DFT results

| Compound | System | Functional | Length of its H-C bond to the surface (before the kick) [Å] | Bader charge of the kicked H (before the kick) [e] |
|---|---|---|---|---|
| diamond(100)-(2×1), with one H on each dimer atom | recoil ejection of H from the surface, kick along the outward normal to the H atom, which has 1 H-C bond to the surface and is outermost, 1.01 nm² cell at 0 K | r²SCAN | 1.10 | -0.02 |